{"compound": "ordered Cd0.125Zn0.875S", "space_group": "P3m1, #156", "system": "Ag-for-Cd substitution, 1 in 4", "method": "MACE-MPA-0 (machine-learned potential)", "energy of substitution [eV]": 1.36}